{"compound": "Ag5Cu", "space_group": "Pmmm", "method": "r2SCAN", "lowest optical phonon at the zone centre (negative if imaginary) [cm⁻¹]": 45.35}
{"compound": "BaAgN2", "space_group": "P4/mmm", "method": "PBEsol", "lowest optical phonon at the zone centre (negative if imaginary) [cm⁻¹]": -187.6}